Simulation summary

orthorhombic TiSi (Cmmm), arsenic on the silicon site, biaxial ε∥ = +0.8% on (010), doping level 1/16 by DFT (PBEsol) => ΔE_sub 0.15 eV
trigonal HfNbCN (P3m1), hydrogen on the nitrogen site, sublattice concentration 1/9 by DFT (PBE) (remark: doubtful: it includes the strain energy of another functional's geometry) => ΔE_sub 2.39 eV
zinc-blende GaN, lead on the gallium site, sublattice concentration 1/16 by DFT (PBE) => ΔE_sub 4.05 eV
In2GaAlAs4 (I-4), Be substituting for Al, 1 in 4 by DFT (PBEsol) (remark: doubtful) => ΔE_sub 1.03 eV